Calculations on Ru on Ga's site in zinc-blende GaP (F-43m) (charge +1) with DFT (r2SCAN) yield a mean Bader charge on 4 P atoms at 2.3 Å from the defect centre of -0.57 e, a mean Bader charge on 3 Ga atoms at 3.8 Å from the defect centre of 0.78 e and a mean Bader charge on 8 Ga atoms at 3.9 Å from the defect centre of 0.78 e.
Calculations on interstitial Co in amorphous Si4O5N2 (charge 0 e, most stable site in each amorphous cell, cell-averaged) with DFT (r2SCAN) (remark: not checked against measurements; a learned potential made the glass; charge or spin leaves the guest in some cells) yield a heat of solution relative to bulk Co of 1.78 eV and a solution energy with a gas-phase Co atom as reference of -2.85 eV.
With DLPNO-CCSD(T)/CBS//B3LYP-D4 plus ωB97M-V/SMD solvation, we obtain for the formation of SiF4 and SiH3(PH2) from HF and SiF3(SiH2PH2) in aqueous solution (1 mol dm⁻³ in pure water, undissociated forms, no explicit solvent) (remark: checked against only a few measurements; the continuum hydrates HF too weakly) a free-energy change ΔG from reactants to products at 25 °C of -132.4 kJ/mol.
With r2SCAN+rVV10, we obtain for the etch step *Zr + *OH + HCl(g) + H2O(g) → *Zr-Cl + H2O(g) + H2O(g) (HCl turning OH into H2O, with H2O as the proton's relay) on monoclinic ZrO2(001) carrying 7.5 bridging OH groups per nm² (1.07 nm² slab model) an outward surface dipole change per cell from before to after the step, with any gas-phase product removed of -0.30 e Å.
With LAK on r2SCAN geometries, we obtain for an O atom (bonded to 1 Ga and 3 Zn; 3.07 Å from the defect) at an O vacancy (charge +2; the missing O was bonded to 1 In and 3 Zn; nearest metals Zn at 1.9 Å, Zn at 2.4 Å, Zn at 2.4 Å, In at 2.6 Å and Zn at 3.1 Å) in non-crystalline In–Ga–Zn oxide with [In]:[Ga]:[Zn] = 2:1:2 (remark: such values missed their lab check; a learned potential made the glass; the sign means little, as η is near 1) a ¹⁷O QCC (C_Q) of 2.57 MHz.
Calculations on a Ga atom (bonded to 3 C, and to F of the surface) of intact adsorbed GaMe3 on AlN(0001) with 3/4 ML of F (1 ML = one per top-layer Al atom) (adsorbed at an areal density of 1.00/nm²) with r2SCAN ΔSCF on r2SCAN+rVV10 geometries (remark: not checked against measurements; the slab has an unscreened polarization field; at best metastable, as a reacted form is lower; a bond of the surface opens) yield a Ga 2p3/2 core-level shift (CLS) from gallium coordinated to 3 C in an isolated GaMe3 molecule of 0.59 eV, an initial-state part of the Ga 2p3/2 shift relative to Ga bonded to 3 C in gaseous GaMe3 of 1.65 eV and a final-state effect on the Ga 2p3/2 core-level binding-energy shift relative to Ga bonded to 3 C in gas-phase Ga(CH3)3 of -1.06 eV.
With PW6B95-D3(BJ)//ωB97X-D3(BJ), we obtain for the gas-phase abstraction Mo(PhMe)2 + CH3 → Mo(cyclo[C(CH2)CHCHCHCHCH])(PhMe) + CH4 (remark: the same calculation in ωB97M-V missed its lab check on transition metals' reaction enthalpies) a ΔH of reaction at 298 K of -68.1 kJ/mol.
With hybrid DFT (HSE06), we obtain for Ge on Al's site next to Mg on Al's site in alpha-Al2O3 (R-3c) (in its lowest form at each charge) (remark: the supercell may bias an open shell's anisotropy; it may have changed its form; not checked against measurements) a ΔE_form (-2% biaxial strain, (001) plane, q = +1, E_F at VBM) of 309 meV.